Computed values

formula	space group	case	theory	remark	result
polar orthorhombic (Pca21) Hf0.5Zr0.5O2 with Ge on 6.25% of the cation sites and Ti on 6.25% of the cation sites	-	mechanically free, single Hf14Zr14Ge2Ti2O64 SQS, monodomain, long axis as 1, polarization as 3, sign of P taken from the fluorite reference	r2SCAN+rVV10	not checked against measurements; functionals disagree widely	e33 -2.22 C/m²
perovskite (SrTiO3)_4 containing 1 substitutional Zr at Ti positions	-	(001) film, +2% epitaxial strain, P1 structure, pseudocubic cell with a ≤ b	DFT (LDA)	the same calculation in r2SCAN+rVV10 missed its lab check; for one orientation of the dopants; the cell is polar, so this may be a frozen ferroelectric's response; r2SCAN+rVV10 missed a lab check of how strain shifts anatase's soft mode; omits the quantum motion that keeps real SrTiO3 non-polar	ω_soft (E ∥ a) 68 cm⁻¹; polar soft-mode frequency ωSM along b 56 cm⁻¹; soft-mode wavenumber along c 113 cm⁻¹; ratio of the soft-mode dielectric strength to the ionic permittivity along a 0.12; soft-mode fraction of the ionic dielectric constant along b 0.26; fractional soft-mode contribution to ε_ion along c 0.26
surface product of Ru(tmm)(CO)3 + O-H* → O-Ru(CO)3(tmm·H)* on a-TiO2 with 4.1 OH sites per square nanometer	-	reaction Ru(CO)3(tmm·H)* + H2 → RuH(CO)3(tmm·H)* + H* (with that H on an atom that held the fragment, and then RuC7H8O3 leaves to the gas), surface cell area 1.46 nm²	optB88-vdW//r2SCAN+rVV10	not checked against measurements; a lower path may exist; one patch of a glass that a learned potential made	activation energy from the adsorbed state 1.18 eV; ΔETS (vs. separated reactants) 1.08 eV
gas-phase reaction Ti(MeCp)(OH)3 → Ti(MeCp)(OH)2 + OH	-	-	r2SCAN-D4//PBE0-D3(BJ)	not checked against measurements	ΔH_diss(298 K) of the bond 411.5 kJ/mol
a-InGaZnO4 surface with an areal OH density of 6.9 × 10¹⁴ cm⁻²	-	reaction O-InMe(dmp)* + H2O → O-In(OH)(dmp)* + CH4 (co-reactant's ligand exchange; following O-H* + InMe2(dmp) → O-InMe(dmp)* + CH4; the grafted In is bonded to two O of the surface; dmp = 3-dimethylaminopropyl), cell area 1.16 nm²	r2SCAN+rVV10	one patch of a glass that a learned potential made	TS bond length of the new H-C bond 1.49 angstrom; TS bond length of the new In-O bond 2.23 angstrom; saddle-point distance R(O···H) of the bond broken in the reaction 1.18 angstrom; saddle-point distance R(In···C) of the bond broken in the reaction 2.52 angstrom; lower bound on the imaginary frequency of the transition state 1111 cm⁻¹
bare Ru(0001) surface	-	reaction C2H5O* + H2 → EtOH + H* at a full inhibitor layer of ethanol (bound by EtOH → C2H5O* + ½ H2; 5.7 per nm²), lateral cell area 1.57 nm², under 10 Pa of gas	transition-state theory on rev-vdW-DF2//r2SCAN+rVV10	r2SCAN+rVV10 missed its lab check on layers' densities and losses; a barrierless path may exist; a higher saddle may lie on the way; includes a rearrangement of the surface; the adsorbed molecule has a nearly broken bond; the loss may only thin the layer	log10 of the site-normalized net reaction rate in s⁻¹ at 150 °C, with competing channels neglected -0.2; log10 of the site-normalized net reaction rate in s⁻¹ at 250 °C, with competing channels neglected 1.7; log10 of the site-normalized net reaction rate in s⁻¹ at 350 °C, with competing channels neglected 1.9; log10 of the site-normalized net reaction rate in s⁻¹ at 450 °C, with competing channels neglected 2.0
Nb	Im-3m	Zn on Nb's site at the coherent twin boundary on (112), after sliding sideways from the ideal structure	DFT (r2SCAN)	not checked against measurements; the reference site may not be converged	segregation energy at the site closest to the fault plane (negative = bound) -0.106 eV
Ti5Si3	P63/mcm	Ni migration by the vacancy mechanism, on Ti's site, paired with a vacancy of Ti	RPBE on r2SCAN geometries	not checked against measurements; a lower electronic state may exist; activation energies built on it missed their lab check	migration energy along [001] 2.32 eV; maximum saddle-point energy of the dopant-moving jumps, with the lowest dopant–vacancy pair as zero 1.53 eV
fluorinated wurtzite ZnO(10-10) with 11.9 F/nm²	-	reaction ZnCl* + F* + HCl(g) → ZnCl2* + HF(g) at a top Zn atom (originally bonded to 4 F and 1 O), 1.34 nm² supercell	HSE06-D3(BJ)//r2SCAN+rVV10	not checked against measurements; a state may be metastable; the surface is metastable, as it has a lower form	reaction energy of ligand uptake -0.55 eV
TiO2:Al (rutile, 2 Al_Ti + 1 V_O in 16 f.u.)	-	lowest arrangement found, (110) film at 0% biaxial strain, space group Fmm2	r2SCAN+rVV10	not checked against measurements; for one orientation of the dopants	effective number of neighbours coordinating titanium 5.6; maximum Ti displacement from the ideal position 0.39 angstrom; maximum O displacement from the ideal position 0.18 angstrom
β-gallia	C2/m, #12	Ga vacancy, charge +2, spin 3/2, on the Ga site with 4 O at a mean 1.84 Å, about C1 symmetry, nucleus: Ga with 6 O at 1.85 to 2.22 Å, part of the defect, 3.5 Å from the atom with the most spin	hybrid DFT (HSE06)	a lower, rearranged state exists; the state is in doubt; the ground state is unsure	⁶⁹Ga nuclear quadrupole coupling eQV_zz/h 33.9 MHz; ηQ 0.70; ∫(ρ↑ − ρ↓) dV over the atom's Voronoi cell -0.013 electrons; PAW-sphere s spin population of the atom -0.007 electrons; spin-up minus spin-down p occupation in the atom's PAW sphere -0.011 electrons; integrated d spin density inside the atomic PAW sphere 0.001 electrons
Y atom inserted into amorphous Si4O5N2	-	charge state 0, ground-state site in each structural model, averaged over models	DD-PBE0 on r2SCAN geometries	not checked against measurements; a learned potential made the glass; an electronic state is unsure	solution energy relative to a free Y atom -5.53 eV